Computed values

[r2SCAN] titanium carbide (TiC) in Fm-3m, V_C–Ar complex, Ar coordinated by 6 Ti and 12 C (remark: not checked against measurements; the lowest interstitial has a host atom off its site, which may take a high barrier to reach): binding energy of interstitial Ar to the vacancy (positive if they attract, without zero-point energy) = 4.03 eV, binding energy of interstitial Ar to the vacancy (positive if they attract, with zero-point energy) = 4.03 eV
[rev-vdW-DF2] inward diffusion of F at the Al-terminated RuAl(100) surface, the most weakly bound atom of an adsorbed layer of 9.8 F atoms/nm² (7 per cell), with the others left on the surface, from its most stable site on the surface to that up to 2.15 Å deep (remark: not checked against measurements; the saddle leads to a state with another adatom moved): overall barrier (without zero-point energy) = 2.54 eV
[PW6B95-D3(BJ)//ωB97X-D3(BJ)] gas-phase formation of Cu(CH3CH2O) and HCl from CuCl and CH3CH2OH by protonolysis (remark: the same calculation in ωB97M-V missed its lab check on transition metals' reaction enthalpies): reaction enthalpy at 298 K = 123.9 kJ/mol
[RPBE//rev-vdW-DF2] reaction AlCl* + H* → Al* + HCl* on Al-terminated D023-ZrAl3(110) (remark: this method puts whole depositions too far uphill): reaction energy (each species adsorbed separately) = 1.42 eV
[RPBE at r2SCAN's lattice] alpha-Al2O3 in R-3c, N_O-V_O complex, q = 0, point group C1: mean distance from N to 4 Al neighbours (for the defect's N) = 1.862 Å
[RPBE//r2SCAN+rVV10] fluorinated bixbyite Y2O3(111) with 3.1 F/nm², reaction Y* + F* + SiI4(g) → YI* + SiFI3(g) at a top Y atom (originally bonded to 3 O and 3 F), 1.94 nm² supercell (remark: not checked against measurements; a state may be metastable): reaction energy of the ligand's uptake = -0.12 eV
[r2SCAN] cubic BAs in F-43m, Cu on B's site, net spin 2 μB at charge 0 and 1 μB at charge -1 (remark: the spin is unsure; such values missed their lab check): emission width at 0 K (electron capture at charge 0) = 0.09 eV, emission width at 0 K (hole capture at charge -1) = 0.07 eV
[rev-vdW-DF2//r2SCAN+rVV10] initially bare ZrN(100), after replacing 4.8 N per nm² by 2 O each, removal of one surface atom as Zr(g), 0.84 nm² supercell (remark: not checked against measurements; a rebuilt layer, which a real surface needn't reach; an upper bound): removal energy (at the easiest site found, with any ligands taken from the surface) = 7.96 eV